Task: estimate the r2SCAN result for Eu2GaO4 (I4/mmm, no. 139).
Answer: density 8.15 g/cm³, cohesive energy 5.52 eV/atom and states at Fermi level 1.11 per eV per atom

Task: estimate the r²SCAN+rVV10 result for Na3BeCl5 (Fm-3m).
Answer: net magnetic moment 0.00 μB/atom